First-principles data

PET-OMat-S (machine-learned potential) gives CrHf<sub>2</sub>Pd [Fm-3m] a volume of 17 Å^3/atom.